Calculated properties

Calculations on the C vacancy complexed with Ga substituting for Si in 4H-SiC in P6_3mc, hexagonal (in its lowest form at each charge) with HSE (remark: not checked against measurements) yield a formation energy relative to the unstrained crystal at -1.5% hydrostatic volume strain, charge -1, Fermi energy at the valence band edge of 27 meV, a formation energy relative to the unstrained crystal at +1.5% hydrostatic volume strain, charge -1, Fermi energy at the valence band edge of -37 meV, a ΔE_form (-2% biaxial strain, (001) plane, q = -1, E_F at VBM) of -230 meV, a ΔE_form (+2% biaxial strain, (001) plane, q = -1, E_F at VBM) of -239 meV, an E_form(ε = -1%) − E_form(ε = 0), uniaxial σ ∥ [100], q = -1, E_F = E_V, lowest-energy orientation of -150 meV and an E_form(ε = +1%) − E_form(ε = 0), uniaxial σ ∥ [100], q = -1, E_F = E_V, lowest-energy orientation of -123 meV.